Simulation summary

crystal; symmetry; case; functional; remark; result
Ti-Fe-Zn compound Ti4FeZn; P4/mmm, No. 123; (101) slab, 11.3 Å thick; optB86b-vdW; doubtful: it includes the strain energy of another functional's geometry; surface energy 2.37 J/m²
W-Mo compound W5Mo4; I4/mmm, No. 139; (100) slab, 14.1 Å thick; HSE06; -; theoretical band gap 0.00 eV
Mg3In2Sn3; P-1; Cd substituting for Sn (next to 4 In, 6 Mg and 2 Sn), 1 in 12; HSE06; doubtful: the cells may differ in a second way, such as a distortion that only some of them made, so their differences needn't come from the stated change; density of states within about 0.4 eV of the Fermi level 0.334 states/eV per atom
AgTlO2; R-3m; (11-20) surface, 8.6 Å film; MGGAC; -; ionization potential 5.27 eV
gallium aluminum nitride Ga6AlN7; R3m, No. 160; -; mBEEF; doubtful: it includes the strain energy of another functional's geometry; energy of formation -0.74 eV per atom
Sc3Hf2ZrN6; C2/m; (010) surface, 4.8 Å film; r²SCAN+SOC; -; theoretical band gap 0.00 eV
Pt-Ni-Cu-Al compound Pt2NiCuAl6; P3m1, No. 156; Zn on the Al site (Zn_Al) (next to 3 Cu and 3 Pt), 1 in every 24 substituted; PBEsol; -; substitution energy 0.45 eV
manganese cobalt silicide Mn2CoSi; Pmmm, No. 47; Sb on the Si site (Sb_Si), 1 in every 8 substituted; MACE-MPA-0 (machine-learned potential); -; substitution energy 2.25 eV
scheelite-type CaMoO4; I41/a; (001) surface, 8.5 Å film; SevenNet-l3i5 (machine-learned potential); -; surface energy 0.38 J/m²
Sc4As3Te; P6_3/mmc, No. 194; Ni on the As site (Ni_As) (site 1 of 2), 1 in every 18 substituted; r²SCAN; -; density of states within about 0.4 eV of the Fermi level 0.369 states/eV per atom
Sr-Ag-In compound Sr2Ag2In; C2/c, No. 15; (010) slab, 12.2 Å thick; HSE06; doubtful: it includes the strain energy of another functional's geometry; surface energy 0.68 J/m²
titanium niobium aluminum nitride TiNbAlN; P-6m2, No. 187; neutral Nb antisite on the Al site (Nb_Al) (next to 6 Al and 6 Ti), supercell of 32 atoms; HSE06; -; density of states within about 0.4 eV of the Fermi level 0.356 states/eV per atom
cobalt nickel arsenide CoNiAs; F-43m, No. 216; (110) slab, 5.7 Å thick; WC; -; work function 4.49 eV
Au-Cu compound AuCu8; I4/mmm, No. 139; -; r²SCAN; -; volume 12.2 Å³ per atom
Ta-Mn-Os compound Ta2MnOs; P4/mmm, No. 123; -; PBEsol; -; net moment 0.05 μB per atom
BaFeRhAs2; I-4m2; (100) surface, 4.0 Å film; HSE12; doubtful: it includes the strain energy of another functional's geometry; surface energy 0.27 J/m²
HgGeSb2 (110) surface; I-42d, No. 122; 11.2 Å thick; r²SCAN+SOC; -; electron affinity 4.43 eV
lanthanum gold gallium antimonide La2Au4Ga3Sb; P-4m2, No. 115; Sn on the Sb site (Sn_Sb), 1 in every 4 substituted; HSE06; -; density of states within about 0.4 eV of the Fermi level 0.406 states/eV per atom
Rb2PdH2; I4/mmm; -; r²SCAN; -; hole mass (harmonic mean over directions) 1.937 m_e
yttrium nickel germanide YNi2Ge; P6_3/mmc, No. 194; -; SOGGA; -; density of states within about 0.2 eV of the Fermi level 0.656 states/eV per atom
Li2BaSiTe4; I-42m, No. 121; neutral Li antisite on the Si site (Li_Si), supercell of 32 atoms; PBEsol; doubtful: the moment doesn't fit the electron count, so bands are partly filled on this k-mesh; "net spin moment of the cell 1.402 μB; largest spin moment on one atom 0.117 μB"
Ta4GaB; P4/mcc; -; r²SCAN; -; "lattice constant a 6.037 Å; lattice constant c 4.993 Å; density 14.68 g/cm³; mean distance to the nearest neighbour 2.446 Å; shortest distance between two atoms 2.435 Å"
Pd-Ag-Sn compound Pd2AgSn2; P-3m1, No. 164; (10-10) slab, 11.8 Å thick; PBEsol; -; surface energy 1.31 J/m²
Cu6AlGe; P4/mmm; -; PET-OMAD-S (machine-learned potential); -; volume 12.1 Å³ per atom
vanadium aluminum selenide V4AlSe8; F-43m, No. 216; (001) slab, 5.0 Å thick; r²SCAN; -; "mean distance to the nearest neighbour 2.383 Å; distance between the film's outermost nuclei 2.984 Å; shortest distance between two atoms 2.360 Å"
lanthanum yttrium arsenide LaY3As4; Cmmm, No. 65; neutral vacancy on the Y sublattice (V_Y) (site 1 of 2), 48-atom supercell, elemental reference states; r²SCAN; -; defect formation energy 7.08 eV
ScBi2SbSe6; Cm, No. 8; 2D sheet, 2L; r²SCAN; doubtful; electron affinity 5.19 eV
Ta-Mo compound Ta3Mo; I4/mmm, No. 139; -; r²SCAN; -; "lattice constant a 4.617 Å; lattice constant c 13.00 Å"
barium indium gallium germanide Ba2InGa3Ge4; P-4m2, No. 115; -; TM; -; density of states within about 0.4 eV of the Fermi level 0.347 states/eV per atom
Ta4CoSi; I422; -; LDA; -; density of states within about 0.2 eV of the Fermi level 0.909 states/eV per atom
Ba2LaO3; C2/m; -; TM; -; density of states within about 0.4 eV of the Fermi level 0.272 states/eV per atom
PtAl4Ge; P4/mmm; (101) surface, 3.4 Å film; MS1; -; work function 4.08 eV